Simulation summary

Compound  Case  Method  Result
Pca2₁ Hf0.5Zr0.5O2 with 3.12% Zn on cation sites, compensated by vacancies on 1.56% of O sites  (111) film, 0% biaxial strain, one Zr16Hf15ZnO63 SQS  r2SCAN+rVV10  effective coordination number around Zn 5.0; mean interatomic distance from Zn to its bonded neighbors 2.084 angstrom; effective coordination number around Hf 6.7; mean interatomic distance from Hf to its bonded neighbors 2.128 angstrom; effective coordination number around Zr 6.7; mean interatomic distance from Zr to its bonded neighbors 2.144 angstrom
layered hexagonal ZnO doped with 50 cat% Mg, held flat  -1% biaxial strain relative to the wurtzite phase's (0001) plane, one Zn24Mg24O48 SQS cell  r2SCAN+rVV10  effective coordination number around Zn 3.2; mean interatomic distance from Zn to its bonded neighbors 1.870 angstrom; effective coordination number around Mg 3.7; mean interatomic distance from Mg to its bonded neighbors 1.896 angstrom; effective coordination number around O 3.4; mean interatomic distance from O to its bonded neighbors 1.882 angstrom